DFT results

InScZnO4 in R3m, no. 160, In-site Ge (Ge_{In}), site fraction 1/4 by PBEsol (remark: doubtful) => energy of substitution 1.53 eV
Si4Ge3C in P-43m, no. 215 by GFN1-xTB (tight binding) => atomic volume 19.5 Å3/atom
Fe2Ni3 (100) surface in C2/m, no. 12, film thickness 7.2 Å by PBEsol (remark: doubtful: it includes the strain energy of another functional's geometry) => specific surface energy 3.00 J m⁻²
trigonal lithium niobate (11-20) surface, film thickness 10.3 Å by PBEsol => average nearest-neighbor distance 1.877 angstrom, geometric slab thickness excluding atomic radii 9.611 angstrom, shortest interatomic distance 1.766 angstrom
In5NP2As2 in Cm, no. 8, neutral In vacancy (V_{In}) (site 2 of 5), supercell size: 30 atoms by r2SCAN (remark: doubtful: the moment doesn't fit the electron count, so bands are partly filled on this k-mesh) => theoretical ε(lowest unoccupied) − ε(highest occupied) 0.000 eV
PtZnO2 in P4/nmm, no. 129, atomically thin sheet, 2L by rev-vdW-DF2 => ionization energy 5.91 eV
KHgAs (11-20) surface in P6_3/mmc, no. 194, film thickness 9.0 Å by PBE+D3 (remark: doubtful: it includes the strain energy of another functional's geometry) => specific surface energy 0.47 J m⁻²
InB2N3 in R-3c, sheet, 1 layer by rev-vdW-DF2 => average nearest-neighbor distance 1.567 angstrom, separation of the outermost nuclei along the surface normal 0.000 angstrom, unit-cell parameter a 4.897 angstrom